tetragonal CoFe₂Ge [P4/mmm, tetragonal]
functional: DFT-r2SCAN
calculated band gap: 0.00 eV

orthorhombic AlCu₆Ti₅ [Immm, orthorhombic], +0.8% biaxial strain in the (010) plane
functional: DFT-r2SCAN
calculated band gap: 0.00 eV

CsCl-type cadmium oxide
functional: DFT-PBEsol
calculated band gap: 0.00 eV
experiment: CdO (Fm-3m): optical gap 2.5 eV

monoclinic AgNCO [P2₁/m, monoclinic], at 1.5 GPa
functional: HSE06+D3
calculated band gap: 4.52 eV

monoclinic Fe₃TiHfSb₂ [Cm, monoclinic], Cm order
functional: DFT-HSE06
calculated band gap: 1.80 eV

orthorhombic Pt₂Co₂₀FeMn [Amm2, orthorhombic]
functional: BEEF-vdW
calculated band gap: 0.00 eV

orthorhombic ZrCu₂Cs₂Te₄ [C222, orthorhombic], -0.75% biaxial strain in the (001) plane
functional: DFT-HSE06
calculated band gap: 1.98 eV

tetragonal Mg₂Ca₆CN [P4/mmm, tetragonal], at 2 GPa
functional: DFT (LDA)
calculated band gap: 0.00 eV